DFT results

zincblende GaP (F-43m), substitutional Nb on the Ga site (NbGa), net spin 1 μB at charge +1 and 2 μB at charge 0 by HISS → mass-weighted displacement ΔQ between the charge states (+1/0) 1.16 amu^½ Å, largest displacement of an atom between the charge states (+1/0) 0.04 Å